Simulation summary

We ran PBEsol on CuO$_6$Se$_2$Sr (space group C2/c) and found that its strongest hopping in the frontier d bands is 0.088 eV, its spread of the frontier d orbitals' levels is 0.00 eV, its width of the frontier d band is 0.38 eV and its dimensions in which the strong hoppings join the ions is 1.

When Cl$_3$MgSeTi (space group P2$_1$/m) is calculated with r2SCAN, the strongest hopping in the frontier d bands is 0.635 eV, the spread of the frontier d orbitals' levels is 0.15 eV, the width W of the frontier d bands is 1.88 eV and the dimensions in which the strong hoppings join the ions is 1.